Formula  System  Method  Remark  Vibrational frequency of P in the fixed host (lowest of three modes) [cm⁻¹]  Vibrational frequency of P in the fixed host (middle of three modes) [cm⁻¹]  Vibrational frequency of P in the fixed host (highest of three modes) [cm⁻¹]
subsurface P interstitial in W(100)  1.2 P atoms/nm², most stable site 2.15 to 4.3 Å deep  rev-vdW-DF2  metastable, as a structure with a displaced host atom lies over 1 eV lower  415  417  619